Calculated properties

a 7-layer stack of H-MoTe2 in AbA BcB CaC AbA BcB CaC AbA stacking (stacking order: bottom → top, anions: uppercase) was studied in rev-vdW-DF2 (remark: not checked against measurements), where its E_v vs. top-surface vacuum level equals -5.062 eV and its vacuum-aligned CBM (top-side vacuum reference) equals -4.430 eV.

The recoil ejection of SiCl from the surface of (111) face of silicon with Cl at a coverage of 2.6 nm⁻² substituting for H in an original termination of one H per outermost atom (SiCl with 3 Si-Si bonds to the surface given a translational kick straight out along the normal, its Si starting 2.08 Å under the highest atom, in a 1.15 nm² cell at 0 K) was studied in RPBE on r²SCAN geometries (remark: the same calculation in r2SCAN missed its lab check on differences between elements' cohesive energies), where its energy to remove a neutral SiCl fragment to infinity without any relaxation equals 5.34 eV.

a neutral Ne atom interacting with a neutral Sr atom in vacuum (zero of energy at infinitely separated atoms, lowest electronic state obtained) was studied in scalar-relativistic r²SCAN (remark: not checked against measurements), where its interaction energy at a separation of 1.1 Å equals 46.92 eV, its interaction energy at a separation of 1.2 Å equals 32.41 eV, its interaction energy at a separation of 1.3 Å equals 22.35 eV, its interaction energy at a separation of 1.4 Å equals 15.27 eV, its interaction energy at a separation of 1.5 Å equals 10.33 eV and its interaction energy at a separation of 1.6 Å equals 6.928 eV.

Within ωB97M-V//r²SCAN+rVV10, acetic acid adsorbed on OH-terminated amorphous HfO2 (6.7 OH nm⁻²) (1.19 nm² periodic slab model) (remark: not checked against measurements; one patch of a glass that a learned potential made) is found to have a non-dissociative adsorption energy (negative if bound) of -1.31 eV.

a free-standing (001) film of 6 cation layers cut from β (C2/m) Ga2O3 (indexed on a 12.2 × 3.0 × 5.8 Å cell, 2×1 cell, with 1 × (3 O replaced by 2 N) on each face per 37 Å² cell) was studied in one-shot HSE06 on r²SCAN+rVV10 orbitals and geometries (remark: not checked against measurements; the k-mesh can miss a band edge), where its average bulk-based EA of the two surfaces equals 5.05 eV.

An O atom (neighbours Ga at 1.85 Å (which has 4 O), Zn at 1.92 Å (4 O), In at 2.09 Å (4 O); 2.61 Å from the defect) at an O vacancy (charge +1; the missing O was bonded to 2 In and 2 Zn; nearest metals Zn at 1.9 Å, In at 2.2 Å, In at 2.3 Å, Zn at 2.5 Å and Zn at 3.2 Å) in amorphous InGaZnO4 (cooled at 270 K/ps) was studied in LAK on r²SCAN geometries (remark: a learned potential made the glass; this form is never the stable one in HSE06), where its site-projected s spin magnetisation (PAW sphere) equals 0.009 electrons and its p-projected spin density integrated over the atomic PAW sphere equals 0.043 electrons.

Vacancy-mediated migration of Zr in copper dialuminide (space group I4/mcm, No. 140) (Al-site substitutional–vacancy pair, vacancy also on the Al site) was studied in r²SCAN (remark: not checked against measurements), where its solute–vacancy binding energy (positive = attractive) equals 1.29 eV.

SiMe3Cl adsorbed on amorphous Si2N2O with 1.7 NH2, 3.4 OH and 3.4 NH per nm² (molecularly adsorbed at 0.85 per nm²) was studied in r²SCAN+rVV10 (remark: one small patch, and a learned potential made the glass; the surface is metastable, as it has a lower form), where its adsorption-induced deformation energy of the surface equals 0.03 eV, its energy cost of distorting the adsorbate from its free geometry to its adsorbed geometry equals 0.02 eV, its adsorbate-surface interaction energy E_int at the adsorbed geometry equals -0.63 eV and its nonlocal correlation contribution to the adsorption energy (dispersion) equals -0.31 eV.

An In atom (bonded to 6 O at 2.07 to 2.41 Å) in amorphous ternary oxide containing indium and gallium in a mole ratio of 3 to 1 (quenched, defect-free, sample ID 4) was studied in r²SCAN (remark: such values missed their lab check, which had only other elements; a learned potential made the glass), where its C_Q(¹¹⁵In) equals -168 MHz and its asymmetry parameter η of the electric field gradient tensor equals 0.71.

The N–Ge complex (NO–GeSi) in α-quartz silicon(IV) oxide (space group P3221, No. 154) (defect charge +1, C1 point symmetry) was studied in HSE06 at r²SCAN's lattice, where its N–Si bond length at the defect equals 1.810 angstrom.

gaseous SiH3(iPr-amd) (name: (N,N'-diisopropylacetamidinato)silane) was studied in ωB97M-V//ωB97X-D3(BJ) (remark: not checked against measurements; the ion is at best metastable; a dipole-bound anion wouldn't show in this basis), where its adiabatic electron affinity (AEA) equals -0.74 eV.

one Zr atom on substrate-free monolayer 1H-MoS2 with a Mo-centred vacancy including three of its first-shell S atoms (cut from the top face) was studied in r²SCAN+rVV10 (remark: not checked against measurements; the atom falls into the opening, which then holds it; a hop in from further out wasn't calculated; leaving the opening costs more), where its E_b(top→bottom) through the sheet, referenced to the landing site equals 0.00 eV and its bottom-to-top penetration barrier (E_b) from the as-landed adsorbed state equals 0.00 eV.

a single Cu adatom on Ru(0001) with Ga in a quarter of its top layer was studied in RPBE (remark: the same calculation in r2SCAN+rVV10 missed its lab check on metal adatoms; the added element's arrangement is assumed), where its adatom binding energy relative to the free atom (negative = bound) equals -2.644 eV.

Within B2GP-PLYP-D3(BJ)//ωB97X-D3(BJ), the gas-phase dissociative electron attachment e⁻ + SiMe2Cl → SiMeCl⁻ + CH3 (remark: not checked against measurements) is found to have a thermochemical reaction threshold ΔE(0 K) of 1.59 eV.

the addition reaction WO2Cl2 + SiH4 → W(SiH3O)(OH)Cl2 in the gas phase was studied in ωB97X-D3(BJ), where its activation entropy at 298 K and 1 bar relative to the separated reactants on the singlet surface equals -146.4 J/(mol K) and its zero-point energy correction to the activation enthalpy from separated reactants (singlet pathway) equals 0.3 kJ mol⁻¹.

Within rev-vdW-DF2, an ordered monolayer of the thiol C4H10S (R-SH → RS* + ½ H2, R = butyl) on bare Au(111) (5.49 molecules per nm², 2 per cell) (remark: this kind of calculation missed its lab check; without the metal adatoms that real thiolates bind; such changes were mostly too negative; without the herringbone reconstruction) is found to have a work function shift ΔΦ on coating of -1.15 eV.

the gas-phase dissociation i-C3F7 → C3F6 + F (parent molecule: heptafluoroisopropyl radical) was studied in PBE0-D3(BJ)//ωB97X-D3(BJ) (remark: not checked against measurements), where its bond dissociation energy at 0 K equals 2.88 eV.

Within ωB97M-V/SMD//B3LYP-D4, the aqueous hydrolysis of the silicon model compound Si(OH)3-SiH3 at the Si-Si bond (3 additional explicit water molecules, pure water, associative mechanism) (remark: this method missed its lab check) is found to have a gas-phase ΔE_el part of the activation Gibbs energy at 25 °C of 62.5 kJ mol⁻¹, a solvation part of ΔG_act (continuum model, T = 25 °C) of -18.0 kJ mol⁻¹, a zero-point energy contribution to the Gibbs free energy of activation at 25 °C of 6.9 kJ mol⁻¹, a thermal enthalpy component of the free energy barrier at 25 °C of -3.4 kJ mol⁻¹ and an activation entropy term −TΔS‡ at 25 °C of 49.5 kJ mol⁻¹.

Within PW6B95-D3(BJ)//ωB97X-D3(BJ), an intermediate of the gas-phase ligand exchange Rh(acac)3 + BH3 → RhH(acac)2 + BH2OC(CH3)(CHC(CH3)(O)) (singlet, with both the old and the new bonds; acac: acetylacetonate) (remark: not checked against measurements) is found to have a relative enthalpy ΔH at 298 K (isolated reactants taken as zero) of -83.6 kJ mol⁻¹.

Within ωB97M-V/C-PCM//B3LYP-D4, the aqueous cleavage of the Zn-O bond of Zn(OH)(H2O)2-OGa(OH)2(H2O) (a cluster model of an oxide of In, Ga, Zn or Sn, such as IGZO or ITO) by oxalic acid (3 added explicit waters, c(etchant) = 1 mol/L, via initial addition of the new group to the metal) (remark: this method missed its lab check; in ωB97M-V/SMD it lies below a neighboring minimum, so is no barrier from that side; a structure keeps a stray imaginary mode; includes the metal's uptake of water; the metal may hold too few waters; forms with a further bridge, which can be much lower, were left out) is found to have a Gibbs free energy of TS3 (H transfer) relative to the separated reactants at 25 °C of -64.9 kJ mol⁻¹.

The O interstitial (O(i)) in aluminium nitride (-2 charge state, 1 × 10²⁰ defects per cm³, excluding phonon scattering by free carriers) was studied in r²SCAN + T-matrix and Boltzmann transport (remark: this method missed its lab check on dopants that give free carriers; the defect's scattering is probably a little low), where its 300 K lattice thermal conductivity k_⊥c equals 119 W m-1 K-1 and its κ_ph(300 K) along c equals 118 W m-1 K-1.

splitting of chemisorbed CH3NH2 into adsorbed CH2NH2 and a hydrogen adatom on Si-terminated NiSi2(111) was studied in r²SCAN+rVV10//rev-vdW-DF2 (remark: the same calculation in rev-vdW-DF2 missed its lab check), where its E_TS − E_IS, with the adsorbed reactant as initial state equals 2.21 eV and its saddle-point energy with respect to the gaseous reactant equals 0.95 eV.

gaseous Ru(OH)4 (name: tetrahydroxoruthenium) was studied in ωB97M-V//ωB97X-D3(BJ), where its weight of Ru-centered 4d orbitals in the relaxed anion's excess-electron orbital equals 76 %, its weight of Ru-centered 5s orbitals in the relaxed anion's excess-electron orbital equals 15 %, its weight of O-centered 2p orbitals in the relaxed anion's excess-electron orbital equals 8 % and its √⟨r²⟩ of the excess-electron orbital at the anion's equilibrium structure equals 1.3 angstrom.

the I2 stacking fault on (0001) in a random wurtzite Al0.833In0.167N alloy (neglecting segregation) was studied in HSE06 on r²SCAN geometries (remark: the same calculation in r2SCAN missed its lab check), where its planar fault energy equals 157 mJ/m².